VCo in Pm-3m, +3% uniaxial strain along [111]; LDA; volume 11.4 Å³ per atom
monoclinic ferrocene (C10H10Fe), at p = 3 GPa; HSEsol; calculated smallest direct gap 4.900 eV